DFT results

Task: estimate the HSE03 result for tetragonal Ti$_2$PbBaO$_6$ [P4/mmm].
Answer: calculated bandgap energy 2.43 eV

Task: estimate the DFT (LDA) result for orthorhombic HfTiPb$_2$O$_6$ [Pmm2] ((001) in-plane biaxial strain of -1%).
Answer: calculated bandgap energy 2.17 eV

Task: estimate the DFT-PBE result for a sheet of MoSeTe (uniaxial strain of -0.75% in the sheet plane, transverse to the shortest primitive vector).
Answer: calculated bandgap energy 1.30 eV

Q: What does DFT-PBEsol give for orthorhombic ordered FeAs$_{0.5}$Sb$_{0.5}$ [Amm2] ((001) in-plane biaxial strain of +1%)?
A: The calculated bandgap energy is 0.00 eV.

Task: estimate the DFT-HSE06 result for trigonal Sc$_2$Ge$_2$Te$_5$ [P$\bar{3}$m1] ((0001) in-plane biaxial strain of +2.4%).
Answer: calculated bandgap energy 1.02 eV

Task: estimate the DFT-PBE result for HgPtF6 [R-3m].
Answer: calculated bandgap energy 1.63 eV

Q: What does HSE06@PBE give for rhombohedral ZnCdLi$_2$F$_6$ [R3] ((11$\bar{2}$0) in-plane biaxial strain of -0.5%)?
A: The calculated bandgap energy is 6.30 eV.

Task: estimate the HSE06@PBE result for MgGeSn4O6 [P4mm] (at 3 GPa).
Answer: calculated bandgap energy 0.70 eV